{"formula": "La2IrPd", "sg": "Amm2", "xc": "PET-MAD-S 1.6 (machine-learned potential)", "K_0 [GPa]": 72}
{"formula": "Lu3Au5", "sg": "P-62m", "xc": "PET-OMAD-S (machine-learned potential)", "K_0 [GPa]": 101}
{"formula": "YScZnIn", "sg": "P42/mmc", "xc": "DFT-HSE06", "K_0 [GPa]": 67}
{"formula": "Zr6MoRh", "sg": "I4/mmm", "xc": "DFT-PBEsol", "K_0 [GPa]": 121}
{"formula": "cubic antiperovskite Ca3SiO", "xc": "BEEF-vdW", "K_0 [GPa]": 58}
{"formula": "Cd4HgSeTe4", "sg": "Imm2", "xc": "PET-MAD-S 1.6+D3(BJ) (machine-learned potential)", "K_0 [GPa]": 41}
{"formula": "InGa2BP4", "sg": "Amm2", "xc": "SevenNet-l3i5 (machine-learned potential)", "K_0 [GPa]": 68}
{"formula": "TiPdZn2", "sg": "F-43m", "xc": "PET-MAD-S 1.6 (machine-learned potential)", "K_0 [GPa]": 133}
{"formula": "ZrV2B2", "sg": "I4/mmm", "xc": "PET-OMat-S (machine-learned potential)", "K_0 [GPa]": 212}
{"formula": "Pd8Cd5Au3Bi2", "sg": "Cm", "xc": "MACE-MPA-0 (machine-learned potential)", "K_0 [GPa]": 97}
{"formula": "ordered K0.5Na2.5P", "sg": "P-6m2", "xc": "DFT-PBEsol", "K_0 [GPa]": 23}
{"formula": "CdC2N2S2", "sg": "C2/c", "xc": "PET-MAD-S 1.6 (machine-learned potential)", "K_0 [GPa]": 13}
{"formula": "Pt8Ni", "sg": "I4/mmm", "xc": "PET-OMat-S (machine-learned potential)", "K_0 [GPa]": 227}
{"formula": "ZrNbFe2P2", "sg": "Pmn21", "xc": "DFT-r2SCAN", "K_0 [GPa]": 235}
{"formula": "IrCu", "sg": "C2/m", "xc": "PET-OMat-S (machine-learned potential)", "K_0 [GPa]": 216}
{"formula": "La4PtPd3", "sg": "Pmm2", "xc": "DFT-HSE06", "K_0 [GPa]": 71}
{"formula": "VWMoPd", "sg": "I4mm", "xc": "PET-MAD-S 1.6 (machine-learned potential)", "K_0 [GPa]": 206}
{"formula": "Cr2MoCo5", "sg": "Cmmm", "xc": "DFT-r2SCAN", "K_0 [GPa]": 282}
{"formula": "Ba2SrV2O8", "sg": "R-3m", "xc": "PET-OMAD-S+D3(BJ) (machine-learned potential)", "K_0 [GPa]": 85}
{"formula": "Ga2Al2B3As7", "sg": "I-4m2", "xc": "PET-OMat-S (machine-learned potential)", "K_0 [GPa]": 84}
{"formula": "TiPt2Ga", "sg": "P63/mmc", "xc": "PET-OMat-S (machine-learned potential)", "K_0 [GPa]": 179}
{"formula": "Ba4SnGe3O12", "sg": "P1", "xc": "SevenNet-0+D3(BJ) (machine-learned potential)", "K_0 [GPa]": 50}
{"formula": "Pd2CoNi3Sn8", "sg": "P1", "xc": "MACE-MPA-0 (machine-learned potential)", "K_0 [GPa]": 96}
{"formula": "In4AlN2As3", "sg": "R3m", "xc": "DFT-PBEsol", "K_0 [GPa]": 75}